| formula | system | method | remark | result |
|---|---|---|---|---|
| substitutional C at a top-layer Al site of the Al-terminated NiAl(100) surface | carbon relaxes away from the ideal site | rev-vdW-DF2 | this method missed its lab check on pure metals; the clean slab may be magnetic | substitution energy (C taken from gaseous CH4 minus 2 H2, Al returned to solid Al) 2.68 eV |
| hydroxylated α-Al2O3(0001) surface with 15.3 bridging OH groups per nm² | Ni atom (in C3NiO3; bonded to 3 C, and to O of the surface) of the adsorbed product of the step Ni(CO)4 → Ni(CO)3* + CO, θ = 0.73 nm⁻² | r2SCAN ΔSCF on r2SCAN+rVV10 geometries | not checked against measurements; the product may have lower forms; less sure for a transition metal in a compound | core-level Ni 2p3/2 binding-energy shift (relative to Ni bonded to 4 C in gaseous Ni(CO)4) -2.55 eV; initial-state part of the Ni 2p3/2 shift (relative to Ni bonded to 4 C in gaseous Ni(CO)4) -1.81 eV; final-state (screening) part of the Ni 2p3/2 shift (relative to Ni bonded to 4 C in gaseous Ni(CO)4) -0.74 eV |